| compound | symmetry | case | functional | remark | result |
|---|---|---|---|---|---|
| ZnIn2S2Se2 | P1 | - | r²SCAN0 | - | calculated energy gap 3.1 eV |
| H3KNa2 | Immm | - | LMBJ | - | me* 0.93 mₑ |
| HgCN2 | P21/c | - | HSE06+BSE | - | Eb (lowest direct exciton) 0.536 eV; BSE refractive index at 589 nm 2.284 |
| Cs2F6NaZn | Fm-3m | at a pressure of 4 GPa | r2SCAN | - | unit-cell parameter a 8.481 Å; density 5.097 g/cm³; average nearest-neighbor distance 2.194 Å |
| C4CrNb3 | Pm-3m | (001) in-plane biaxial strain of -1% | r2SCAN | - | V/N 11 Å³ per atom |
| Ni2PdSc3 | P4/mmm | - | PBEsol | - | V/N 16 Å³ per atom |
| AgAuZnCl4 | I-4 | - | PET-OMAD-S (machine-learned potential) | - | formation energy per atom -0.5 eV/atom |
| C2GeSi | P-6m2 | ε = +1.5% along [1-100], all other strain components zero | r²SCAN+D3(BJ) | - | average nearest-neighbor distance 1.828 Å; shortest Si–X distance (X in the first shell) 1.827 Å; longest Si bond length in the first coordination shell 1.837 Å |
| AlIn4P4Sb | R3m | - | PET-OMat-S (machine-learned potential) | - | minimum optical phonon frequency ω_min at the Γ point (imaginary modes negative) 35.41 cm⁻¹ |
| BaCu2P2 | I4/mmm | - | r2SCAN | - | phonon-limited basal-plane resistivity at 300 K 21.47 uOhm cm; phonon contribution to the c-axis resistivity at 300 K 42.93 uOhm cm; e-ph coupling constant 0.484; electron mean free path at 300 K 5.659 nm |
| B2C2Lu | I4/mcm | - | PET-MAD-S 1.6 (machine-learned potential) | - | minimum optical phonon frequency ω_min at the Γ point (imaginary modes negative) 98.50 cm⁻¹ |
| NbB4 | P63/mmc | - | PBEsol | - | V/N 9 Å³ per atom |
| AsI5Sr4 | C2/m | - | PET-OMat-S (machine-learned potential) | - | formation energy per atom -1.7 eV/atom |
| La2O5Pd2 | P42/m | under +1.5% shear between [001] and [110] | r2SCAN | - | low-frequency dielectric constant 18 |
| HgS2Zn | Cm | - | PBEsol | - | minimum optical phonon frequency ω_min at the Γ point (imaginary modes negative) 24.73 cm⁻¹ |
| Mo3S5Te | P31m | - | r²SCAN+rVV10 | without LO-TO splitting | highest-frequency Γ mode without LO–TO splitting 420 cm⁻¹ |